Calculated properties

r2SCAN+rVV10 predicts that the reaction O-Si(nPr)Cl2* + H2O → O-Si(nPr)Cl(OH)* + HCl (co-reactant's ligand exchange; following O-H* + Si(nPr)Cl3 → O-Si(nPr)Cl2* + HCl; the grafted Si is bonded to one O of the surface) on amorphous SiO2 with 4.1 OH per nm² (1.45 nm² cell) (remark: one patch of a glass that a learned potential made) has a Si-O bond length of the newly formed bond in the product of 1.62 angstrom.